{"compound": "hexagonal HfRuP", "method": "DFT-LDA", "spin-fluctuation contribution μs to the electron-electron repulsion": 0.14}